Calculated properties

WMo5Nb2Ta4 in I4/mmm, #139
functional: DFT-LDA
remark: doubtful: it includes the strain energy of another functional's geometry
energy of mixing from Ta2NbMo3 and Ta2NbW3 in the P4/mmm structure: 0.788 meV/atom